Computed values

Task: estimate the rev-vdW-DF2 result for SiBr4 adsorbed on the clean Si-Co-Si-terminated CoSi2(111) surface (0.91 intact molecules per nm²) (remark: not checked against measurements; at best metastable, as a reacted form is lower in r2SCAN+rVV10).
Answer: adsorption energy (negative if bound) -0.48 eV

Task: estimate the RPBE//rev-vdW-DF2 result for the reaction Al(N(CH3)2)3Cl* → Al(N(CH3)2)2Cl* + N(CH3)2* on Al-terminated γ-TiAl(110) (remark: this method puts whole depositions too far uphill).
Answer: reaction energy (each species adsorbed separately) -0.68 eV

Task: estimate the DLPNO-CCSD(T)/CBS//B3LYP-D4 plus ωB97M-V/SMD solvation result for the SiH2F-SiH3 + HO2⁻ reaction in water (Si–Si bond oxidation, silicon cluster model) (3 additional explicit water molecules, 1 M etchant, stepwise oxidation) (remark: this method missed its lab check).
Answer: Gibbs energy of the reactant complex relative to the separated reactants (25 °C) 32.0 kJ/mol, Gibbs energy of the first intermediate relative to the separated reactants (adduct, 25 °C) 16.4 kJ/mol, Gibbs energy of the second transition state relative to the separated reactants (Si-O forms and Si-O breaks, 25 °C) 20.5 kJ/mol, Gibbs energy of the second intermediate relative to the separated reactants (adduct, 25 °C) -28.2 kJ/mol, Gibbs energy of the third transition state relative to the separated reactants (Si-O forms, Si-Si breaks and O-O breaks, 25 °C) -9.2 kJ/mol and Gibbs energy of the product complex relative to the separated reactants (25 °C) -567.7 kJ/mol

Q: What does a mean-field microkinetic model on RPBE//rev-vdW-DF2 (worse than guessing on published processes) give for AB-type thermal ALD of PtSi (A = Pt(acac)2, B = SiH3N(CH3)2) on Si-terminated PtSi(011) (cell axes b < a < c) (doses: 10 Pa for 2 s then 100 Pa for 10 s, with 5 s purges, acac: acetylacetonate) (remark: this model missed its lab check; the model has no sink for the precursor's carbon, so any that stays limits growth; saturation is unsure, as dense layers rebuild the surface; no growth of PtSi; that may be false, as this functional puts deposition too far uphill)?
A: The net Pt growth per cycle (400 °C) is 0.00 atoms/nm² and the net Si growth per cycle (400 °C) is 0.00 atoms/nm².

Task: estimate the DD-PBE0 result for a hole-induced peroxide defect (self-trapped holes, net charge +2) in amorphous InGaZnO4 generated by melt quenching at 3 K/ps (localized within a few Å of an O site at the valence band maximum, originally coordinated by one Ga (1.80 Å) and two Zn (1.91, 1.98 Å)) (remark: a learned potential made the glass; not checked against measurements, and a related check on crystals missed; a single hole may be bound too weakly; one site in one model).
Answer: effective correlation energy U -0.32 eV

Task: estimate the TASK on r²SCAN geometries result for crystalline Si3Ge (P-4m2) with 7.5×10²⁰ cm⁻³ of As impurities at 2.08% Si-site occupancy (ordered alloy, periodic array of neutral dopants, site beside 2 Si and 2 Ge, at the undoped r2SCAN lattice, site symmetry mm2, no spin-orbit coupling) (remark: the same calculation in HSE06 missed its lab check; another form is close in energy, and other methods may prefer it).
Answer: optical effective mass (undoped host with as many electrons in rigid bands) 0.433 m_e and unscreened plasma energy (undoped host with as many electrons in rigid bands) 1.55 eV

Q: What does HSE06+rVV10 on r²SCAN+rVV10 geometries give for one Zr atom on a perfect, vacancy-free 1H-MoTe2 ML sheet (freestanding) (remark: the same calculation in r2SCAN+rVV10 missed its lab check)?
A: The binding energy (at its deepest site, against the free atom, positive if bound) is 6.34 eV.

Task: estimate the ωB97M-V//r²SCAN+rVV10 result for SiMe4 adsorbed on hydroxylated α-Al2O3(0001), with 15.3 bridging OH per nm² (0.73 intact molecules per nm²) (remark: not checked against measurements).
Answer: adsorption energy (negative if bound) -0.47 eV

Task: estimate the PBE0-D3(BJ) result for the gas-phase reaction PH2(tBu) + HF → PH2F + isobutane (remark: not checked against measurements; the barrier from the reactants' complex may be much higher).
Answer: activation enthalpy at 298 K (one step, from separated reactants) 249.6 kJ/mol and activation entropy at 298 K and 1 bar (one step, from separated reactants) -136 J/(mol K)

Q: What does DD-RSH-CAM give for the Ti interstitial (Ti_{i}) in orthorhombic ordered Hf0.5Zr0.5O2 in Cmmm, orthorhombic (remark: a lower state may be missing; less sure for a partly filled d or f shell; the carriers may be the host's own; a charge may not be stable; this method missed its lab check)?
A: The transition level above valence band (-1/-2) is 5.98 eV and the transition level below conduction band (-1/-2) is 0.47 eV.

Q: What does B2GP-PLYP-D3(BJ)//ωB97X-D3(BJ) give for the dissociation of an isolated CF3CH2CHF2 molecule into CHF2CH2CF2 and F⁻ upon capture of a free electron (parent molecule: 1,1,1,3,3-pentafluoropropane) (remark: not checked against measurements)?
A: The thermochemical threshold energy at 0 K is 1.92 eV.

Q: What does rev-vdW-DF2 give for Au(PF3)Cl(s) (molecular solid, orthorhombic Pnma, 4 formula units per unit cell)?
A: The density is 4.664 g/cm³, the shortest lattice constant is 4.644 Å, the middle lattice constant is 5.350 Å, the longest lattice constant is 18.364 Å and the lowest optical phonon wavenumber at Γ is 15 cm-1.

Q: What does DFT-r2SCAN give for an H atom (neighbours Zn at 1.67 Å (which has 3 O), Zn at 1.69 Å (3 O); nearest O at 2.77 and 2.90 Å) at an O vacancy holding two H (charge +2; as one H on metal and a hydroxyl; the missing O was bonded to 1 In and 3 Zn; nearest metals Zn at 1.9 Å, Zn at 2.0 Å, Zn at 2.4 Å, In at 2.6 Å and Ga at 3.1 Å) in amorphous phase of In-Ga-Zn-O with 1:1:4 cation stoichiometry (remark: such values missed their lab check, which had only other elements; a learned potential made the glass)?
A: The quadrupole coupling C_Q of ²H is 0.051 MHz and the field-gradient asymmetry η is 0.72.

Task: estimate the PBE0-D3(BJ) result for the gas-phase reaction GaBr2 → GaBr + Br (remark: not checked against measurements).
Answer: bond dissociation enthalpy at 298 K 160.0 kJ/mol and reaction entropy at 298 K and 1 bar 103 J/(mol K)

Task: estimate the ωB97M(2)//PBE0-D3(BJ) result for the gas-phase reaction CoCp(C2Me2)(CO) → CoCp(C2Me2) + CO (C2Me2: 2-butyne) (remark: this method missed its lab check; far from the other functionals; a ground state's spin is unsure).
Answer: bond dissociation enthalpy at 298 K 255.2 kJ/mol

Task: estimate the r²SCAN with semicore states result for an O atom (bonded to 1 In and 3 Zn at 1.95 to 2.07 Å) in amorphous phase of In-Ga-Zn-O with 1:3:6 cation stoichiometry (defect-free, melt-quenched sample 1) (remark: such values missed their lab check; a learned potential made the glass).
Answer: quadrupole coupling C_Q of ¹⁷O -3.54 MHz

Q: What does rev-vdW-DF2//r²SCAN+rVV10 give for the reaction O-H* + SiH(NMe2)3 → O-SiH(NMe2)2* + HNMe2 (first ligand exchange) on Si(100)-(2×1), with one OH and one H on each dimer, and every OH on the same side of the row (1.18 nm² cell) (remark: not checked against measurements)?
A: The adsorption energy before reaction (negative if bound) is -0.78 eV, the reaction energy (from the separated reactants to the separated products) is -1.14 eV, the reaction energy (from the separated reactants to the separated products, at the best site found) is -1.19 eV, the reaction energy (from the separated reactants to the adsorbed products, before desorption) is -1.57 eV and the desorption energy of the gaseous product is 0.42 eV.

Task: estimate the HSE06 (partly with r²SCAN force constants) + T-matrix and Boltzmann transport result for an Al substitutional on Si (Al_{Si}) in β-trisilicon tetranitride (defects of charge -1 at 1 × 10²⁰ cm⁻³, no scattering by free electrons or holes) (remark: the same calculation in r2SCAN missed its lab check on dopants that give free carriers; this method makes the pure crystal's conductivity far too high).
Answer: mean phonon-defect scattering rate from the mass change alone (2 THz) 0.00020 ns⁻¹, mean phonon-defect scattering rate from the mass change alone (3 THz) 0.0014 ns⁻¹, mean phonon-defect scattering rate from the mass change alone (4 THz) 0.0034 ns⁻¹, mean phonon-defect scattering rate from the mass change alone (6 THz) 0.023 ns⁻¹, mean phonon-defect scattering rate from the mass change alone (8 THz) 0.086 ns⁻¹ and mean phonon-defect scattering rate from the mass change alone (12 THz) 0.12 ns⁻¹

Q: What does DFT-r2SCAN give for Tl-substituted Ge (Fd-3m, dopant site fraction 3.12%, dopant density 1.4×10²¹ cm⁻³) (periodic neutral impurities, r2SCAN lattice of the undoped host, spin-orbit coupling neglected, conduction band minimum taken at the L point) (remark: not checked against measurements)?
A: The Fermi level below the valence band edge (undoped host with as many holes in jellium) is 0.492 eV.

Task: estimate the r²SCAN-D4//ωB97X-D3(BJ) result for gaseous RuBr2(CO) (name: dibromo(carbonyl)ruthenium) (remark: not checked against measurements; a ground state's spin is unsure).
Answer: adiabatic ionization energy 8.80 eV

Task: estimate the rev-vdW-DF2 result for the elementary step Rh(CH2CHCH2)(CO)2* + O* → Rh(CH2CHCH)(CO)2* + OH* on Rh(111) (remark: this method puts whole depositions too far uphill).
Answer: reaction energy (each species adsorbed separately) 0.11 eV

Q: What does DFT-r2SCAN give for an O atom (bonded to 4 Ga; 3.26 Å from the defect) at an O vacancy (charge 0; the missing O was bonded to 2 Ga; nearest metals Ga at 1.3 Å, Ga at 1.6 Å, Ga at 3.0 Å, Ga at 3.5 Å and Ga at 3.7 Å) in amorphous Ga2O3 (a-Ga2O3) (remark: such values missed their lab check; a learned potential made the glass; includes a lasting rearrangement of the glass)?
A: The quadrupole coupling C_Q of ¹⁷O is -4.40 MHz and the field-gradient asymmetry η is 0.28.

Task: estimate the PBE0-D3(BJ) on r²SCAN+rVV10 geometries result for the reaction Al-N + H2O → Al-OH + H-N of one molecule with one Al-N bond in amorphous Al3O3N (at the bond with the lowest transition state found) (remark: barely checked against measurements; a learned potential made the glass; probably about 0.2 eV too low, to judge by coupled cluster on molecules; the search is unsure in glasses with a metal; the molecule may have easier ways to react).
Answer: activation barrier (from the molecule's lowest state beside the bond) 0.50 eV

Task: estimate the ωB97X-D3(BJ) result for the transition state of the gas-phase protolysis WH2Cp2 + HI → WHCp2I + H2 (via the spin-singlet route).
Answer: magnitude of the imaginary frequency 617 cm-1, W-H distance (additional bond between the two reactants) 2.45 Å, W-H Mayer bond order (additional bond between the two reactants) 0.17 and total Hirshfeld charge on the first reactant's atoms 0.55 e